According to ωB97M-V//r2SCAN+rVV10, adsorbed PH3 on fluorinated bixbyite-phase Y2O3(111) with an F density of 9.3 nm⁻² (coverage 0.52 per nm², intact) (remark: not checked against measurements; one of several forms of this termination) has an Ead (negative values indicate attraction to the surface) of -0.49 eV.